{"compound": "O-covered TiN(111) (1 ML O in the sites the next N layer would occupy), 1/3 of the O carrying H", "system": "reaction Mo(cht)(CO)3 → Mo(cht)(CO)2* + CO (Mo(cht)(CO)3 = tricarbonyl(cycloheptatriene)molybdenum), 0.93 nm² cell, gas at 10 Pa", "method": "transition-state theory on r2SCAN+rVV10", "remark": "this method missed its lab check on sticking probabilities; a higher saddle may lie on the way", "log10(net TOF / s⁻¹) at 150 °C, without competing reactions": -10.0, "log10(net TOF / s⁻¹) at 250 °C, without competing reactions": -8.4, "log10(net TOF / s⁻¹) at 350 °C, without competing reactions": -7.3, "log10(net TOF / s⁻¹) at 450 °C, without competing reactions": -6.5}
{"compound": "Cu(111) (clean surface)", "system": "reaction AlH3(NMe3) → AlH3* + NMe3* (AlH3(NMe3) = trihydrido(trimethylamine)aluminium), 0.88 nm² cell, gas at 10 Pa", "method": "transition-state theory on optB88-vdW//r2SCAN+rVV10", "remark": "r2SCAN+rVV10 missed its lab check on sticking probabilities; the product can fall back, so it assumes a further step that takes 1 s; the saddle may be that of another motion; with estimated vibrations", "log10(net TOF / s⁻¹) at 150 °C, without competing reactions": -3.0, "log10(net TOF / s⁻¹) at 250 °C, without competing reactions": -2.7, "log10(net TOF / s⁻¹) at 350 °C, without competing reactions": -3.9, "log10(net TOF / s⁻¹) at 450 °C, without competing reactions": -5.2}
{"compound": "a-Al2O3 slab with 7.2 surface OH per nm²", "system": "reaction O-H* + MoO2Cl2 → O-MoO2Cl* + HCl at a full inhibitor layer of (diethylamino)trimethylsilane (bound by SiMe3(NEt2) + H* → SiC3H9* + C4H11N; 2.7 per nm²), 1.11 nm² cell, gas at 10 Pa", "method": "transition-state theory on optB88-vdW//r2SCAN+rVV10", "remark": "not checked against measurements; one patch of a glass that a learned potential made; the slab has a lower form; with estimated vibrations", "log10(net TOF / s⁻¹) at 250 °C, without competing reactions": -1.9, "log10(net TOF / s⁻¹) at 400 °C, without competing reactions": -1.8, "log10(net TOF / s⁻¹) at 550 °C, without competing reactions": -1.6}
{"compound": "bare Ru(0001)", "system": "reaction Hf(OtBu)4 → C16H35HfO4* + H* (by C-H scission; Hf(OtBu)4 = tetrakis(tert-butoxo)hafnium) at a full inhibitor layer of ethanol (bound by EtOH → C2H5O* + ½ H2; 5.7 per nm²), less one molecule per cell,, 1.57 nm² cell, gas at 10 Pa", "method": "transition-state theory on r2SCAN+rVV10", "remark": "not checked against measurements; an unconfirmed saddle; assumes that the H is carried off; the inhibitors move aside, over an unknown barrier; with estimated vibrations", "log10(net TOF / s⁻¹) at 150 °C, without competing reactions": -5.0, "log10(net TOF / s⁻¹) at 250 °C, without competing reactions": -5.2, "log10(net TOF / s⁻¹) at 350 °C, without competing reactions": -5.2}
{"compound": "a-Si3N4 with 4.3 NH2/nm² and 4.3 NH/nm²", "system": "reaction C2F3O2* + H* → CF3COOH at a full inhibitor layer of CF3COOH (bound by CF3COOH + NH2* → C2O2F3* + NH3; 3.4 per nm²), 1.16 nm² cell", "method": "transition-state theory on rev-vdW-DF2//r2SCAN+rVV10", "remark": "r2SCAN+rVV10 missed its lab check on layers' densities and losses; its edge-sharing tetrahedra may be unusually reactive; no saddle was found; one patch of a glass that a learned potential made; the loss may only thin the layer; the slab has a lower form; with estimated vibrations", "log10(net TOF / s⁻¹) at 150 °C, without competing reactions": -22.5, "log10(net TOF / s⁻¹) at 250 °C, without competing reactions": -14.8, "log10(net TOF / s⁻¹) at 350 °C, without competing reactions": -9.6, "log10(net TOF / s⁻¹) at 450 °C, without competing reactions": -5.9}
{"compound": "W(110) (clean surface)", "system": "reaction [CH3S]* + HfCl4 → Cl* + [CH3S]HfCl3 at a full inhibitor layer of methanethiol (bound by MeSH → CH3S* + ½ H2; 8.1 per nm²), less one molecule per cell,, 1.48 nm² cell, gas at 10 Pa", "method": "transition-state theory on optB88-vdW//r2SCAN+rVV10", "remark": "not checked against measurements; a lower path may exist; the reference layer relaxed to a lower form; with estimated vibrations", "log10(net TOF / s⁻¹) at 150 °C, without competing reactions": -12.1, "log10(net TOF / s⁻¹) at 250 °C, without competing reactions": -10.0, "log10(net TOF / s⁻¹) at 350 °C, without competing reactions": -8.6}
{"compound": "bare Mo(110)", "system": "reaction Mo(NtBu)2(NMe2)2 → Mo(NtBu)(NMe2)2* + NtBu* (Mo(NtBu)2(NMe2)2 = bis(tert-butylimido)bis(dimethylamido)molybdenum) at a full inhibitor layer of butylphosphonic acid (bound by BuPO3H2 → PC4H10O3* + ½ H2; 5.9 per nm²), less one molecule per cell,, 1.54 nm² cell, gas at 10 Pa", "method": "transition-state theory on optB88-vdW//r2SCAN+rVV10", "remark": "not checked against measurements; a structure isn't fully relaxed; a surface atom is drawn up, over an unknown barrier; from a constrained structure, not a true saddle; its electronic state is in doubt; the final products' energy is unknown; the reference layer relaxed to a lower form; with estimated vibrations", "log10(net TOF / s⁻¹) at 150 °C, without competing reactions": -81.8, "log10(net TOF / s⁻¹) at 250 °C, without competing reactions": -67.4, "log10(net TOF / s⁻¹) at 350 °C, without competing reactions": -57.6}
{"compound": "a-SiO2 slab with 4.1 surface OH per nm²", "system": "reaction O-[C2H6ClSi]* + MoCl5 → O-MoCl4* + [C2H6ClSi]Cl at a full inhibitor layer of dichlorodimethylsilane (bound by SiMe2Cl2 + H* → SiC2H6Cl* + HCl; 2.8 per nm²), 1.45 nm² cell, gas at 10 Pa", "method": "transition-state theory on rev-vdW-DF2//r2SCAN+rVV10", "remark": "not checked against measurements; an unconfirmed saddle; one patch of a glass that a learned potential made; the slab has a lower form; with estimated vibrations", "log10(net TOF / s⁻¹) at 250 °C, without competing reactions": -22.4, "log10(net TOF / s⁻¹) at 400 °C, without competing reactions": -17.8, "log10(net TOF / s⁻¹) at 550 °C, without competing reactions": -14.9}
{"compound": "a-HfO2 slab with 6.7 surface OH per nm²", "system": "reaction [C2H5O]* + HfI4 → I* + [C2H5O]HfI3 at a full inhibitor layer of ethanol (bound by EtOH + OH* → C2H5O* + H2O; 5.9 per nm²), 1.19 nm² cell, gas at 10 Pa", "method": "transition-state theory on HSE06-D3(BJ)//r2SCAN+rVV10", "remark": "not checked against measurements; from a constrained structure, not a true saddle; in the adsorbed product the ligand only bridges to the surface; one patch of a glass that a learned potential made; other bonds change too; the products lie above the transition state; with estimated vibrations", "log10(net TOF / s⁻¹) at 150 °C, without competing reactions": 4.0, "log10(net TOF / s⁻¹) at 250 °C, without competing reactions": 3.9, "log10(net TOF / s⁻¹) at 350 °C, without competing reactions": 3.8}